According to DFT (PBEsol), orthorhombic Al$_2$GeO$_5$ (Cmcm, no. 63) has a hole mass (harmonic mean over directions) of 2.239 m_e. According to DFT (PBEsol), monoclinic CuYSe$_2$ (P2/m, no. 10) has a hole mass (harmonic mean over directions) of 0.305 m_e, a shear modulus (Hill average) of 30.95 GPa, a Young's modulus (Hill average) of 79.59 GPa, a Poisson's ratio (Hill average) of 0.286, a longitudinal speed of sound in a polycrystal of 4.217 km/s and a transverse speed of sound in a polycrystal of 2.310 km/s. At the DFT (PBEsol) level, triclinic SnRbCl$_2$I (P$\bar{1}$, no. 2) (remark: doubtful) shows a hole mass (harmonic mean over directions) of 0.340 m_e. According to DFT-LDA, orthorhombic MgRb$_2$HF$_3$ (Immm, no. 71) has a hole mass (harmonic mean over directions) of 2.105 m_e.